Computed values

Mn5Lu (space group P6/mmm, no. 191), at the lattice parameters of LuNi5 by LDA (VWN) → density of states within about 0.2 eV of the Fermi energy 1.824 states/eV per atom, largest on-site spin moment 0.002 Bohr magnetons
NiMnP (space group P-62m, no. 189), ε_biax = +1.6% in the (10-10) plane by DFT-PBEsol → density of states within about 0.2 eV of the Fermi energy 0.604 states/eV per atom, spin polarisation of the electronic states near the Fermi level -61.01 %, largest on-site spin moment 2.331 Bohr magnetons, E_strain 5.306 meV/atom, average of the two in-plane principal stresses (tension taken as positive) 4.885 GPa